First-principles data

Cu3 O4 Pd1 (P4$_{2}$/m) | r²SCAN | density 7.19 g/cm³ | E$_{coh}$ per atom 4.08 eV/atom | total density of states (TDOS) at E$_{F}$ 0.247 per eV per atom
Ir1 Ni5 Si1 Ta1 (P4/mmm) | r²SCAN | V/N 11.8 A^3/atom
O5 Ru1 V1 (C2/c), u: 7.0, j: 0.8, double counting: following, kelvin: 600 | PBEsol+DMFT at 600 K with U = 7 eV and J = 0.8 eV | relative DMFT spectral weight of the magnetic ions at the poorer gap edge (taken as 0 for no gap or a gap set by a wide band) 0.0 %
Ba2La3Ti3O12 (P4/mmm) | GGA-PBE | net magnetic moment μ 0.05 μB per atom
Cs3 Fe1 S5 (C2/m) | r2SCAN+rVV10 | net magnetic moment μ 0.00 μB per atom
Ba1 Cu2 La2 O6 (I4/mmm) | r²SCAN | V/N 14.0 A^3/atom
In1 Na1 Se2 (R-3m) | r²SCAN | energy change ΔE on giving off solid Se 1.14 eV/atom | first-step mass loss due to Se release 13.4 %
Cr1 O3 Sc1 (Pnma) | HSE | calculated direct band gap 4.34 eV
Be1 H4 Li6 Si1 (I4/mmm) | r²SCAN | V/N 9.8 A^3/atom
Al1 Ga1 Gd1 (P-6m2) | r²SCAN | net magnetic moment μ 0.00 μB per atom
F6 He2 Mo1 Ni1 (Fm-3m) | r²SCAN | formation energy -2.00 eV/atom
Co4 O5 Zn1 (I-4m2) | r2SCAN+U | density 5.34 g/cm³ | ΔE vs. competing phases 6 meV atom⁻¹
LiBaTaO4 (P4/nmm) | r²SCAN | calculated bandgap energy 2.70 eV
Ca1 F6 Sr2 (Immm) | r2SCAN, of the electrons alone, at long wavelengths | refractive index 1.474 | birefringence magnitude 0.001
CsKPt (P63/mmc) | r2SCAN+rVV10 | formation energy -0.03 eV/atom
Co1 Cs4 O4 (P-42$_{1}$c) | GGA-PBE | net magnetic moment μ 0.00 μB per atom
Cd3Si13P12Cl10 (P3) | r2SCAN+rVV10 | net magnetic moment μ 0.00 μB per atom
Nd1 Sb7 Te2 (R-3m) | r2SCAN+rVV10 | V/N 31.3 A^3/atom
α-Sn$_{2}$P$_{2}$O$_{7}$ (P2$_{1}$/c) | r²SCAN | calculated direct band gap 3.88 eV
Ge1 Mn1 Te3 (Cc) | r2SCAN+rVV10 | maximum local magnetic moment 4.25 μ_B | μ$_{0M}$ 0.00 T | energy change from FM to the most stable non-FM ordering -50 meV per magnetic atom
Co1 Na1 S2 (C2/c) | r²SCAN | density 2.96 g/cm³ | ΔE vs. competing phases 150 meV atom⁻¹ | E$_{coh}$ per atom 3.61 eV/atom
LuAc3Te6 (R-3c) | r2SCAN+rVV10 | V/N 35.2 A^3/atom
Al1 Sc1 Si1 (P4/nmm) | r²SCAN | density 3.23 g/cm³ | ΔE vs. competing phases 105 meV atom⁻¹ | E$_{coh}$ per atom 4.61 eV/atom | total density of states (TDOS) at E$_{F}$ 0.45 per eV per atom
Au1 K2 P1 (Cmcm) | r²SCAN | formation energy -0.60 eV/atom